Calculated properties

Calculations on a Pd atom occupying a Ga lattice site in zinc-blende AsGa (charge 0, spin 3/2, about Td symmetry, nucleus: As with 3 Ga at 2.45 Å and 1 Pd at 2.46 Å, 2.46 Å from the atom with the most spin, mean of 4 alike) with HSE06 hybrid DFT (remark: the ground state is unsure; the isotropic part lacks core polarization; in a test radical the isotropic part was over 25% off the all-electron value) yield a smallest-magnitude principal value of the ⁷⁵As hyperfine tensor of 47.4 MHz, an intermediate-magnitude principal value of the ⁷⁵As hyperfine tensor of 47.4 MHz and a largest-magnitude principal value of the ⁷⁵As hyperfine tensor of 131 MHz.